formula  symmetry  system  theory  result  measured
FrPtF6  R-3m  -  optB88-vdW  DOS near EF (about ±0.4 eV) 0.984 states/eV per atom  -
BaCdCO3F2  P6_3/m  -  r2SCAN+D4  conduction-band effective mass 0.51 mₑ  -
Zr7Mo  P4/mmm  -  hybrid DFT (HSE06)  calculated energy gap 0.0 eV  -
Ga6Se5S  P3m1  -  PET-OMAD-S+D3(BJ) (machine-learned potential)  modulus of rigidity (Hill average) 23.56 GPa; Young's modulus E in the Hill approximation 58.93 GPa; elastic constant C11 100.6 GPa; elastic constant C12 30.02 GPa; elastic constant C13 15.09 GPa; elastic constant C33 54.02 GPa  -
Al2S2Se  C2/m  -  HSE06+D3(BJ)  V/N 20 Å^3/atom  -
Y3ZnAl2  P4/mmm  -  DFT (PBEsol)  V/N 22 Å^3/atom  -
H  Pa-3  P = 1 GPa  GW (G₀W₀@r2SCAN)  calculated minimum direct band gap 15.45 eV  H2 (solid, P63/mmc) at ambient pressure: optical gap 11.1 eV (solid hydrogen, absorption edge, approximate)
ReMn2Ga  Fm-3m  -  PBEsol+DMFT  long-time d-shell moment in the paramagnet (maximum over sites) 0.283 μ_B; largest instantaneous d-electron local moment 1.968 μ_B; quasiparticle mass enhancement 1.394  -
MgZnSe2  Pmc2_1  -  r2SCAN+D3(BJ)-ATM  formation energy per atom -1.1 eV/atom  -
NaBiSn2O6  R3  -  DFT (PBEsol)  formation energy per atom -1.6 eV/atom  -
Hf2Zr3Rh  R-3m  -  OFR2  DOS near EF (about ±0.2 eV) 1.160 states/eV per atom  -
Rh2Ge  P-62m  -  PET-OMAD-S (machine-learned potential)  formation energy per atom -0.4 eV/atom  -
Ga2AlP2As  P-3m1  P = 3 GPa  MACE-MPA-0 (machine-learned potential)  V/N 17 Å^3/atom  -
CsInO2  R-3m  -  WC  calculated minimum direct band gap 2.193 eV  -
Ti6PdAg  Pm-3  -  DFT (PBEsol)  incompressibility 141 GPa  -
ZrSeTe  F-43m  -  PET-OMAD-S (machine-learned potential)  V/N 28 Å^3/atom  -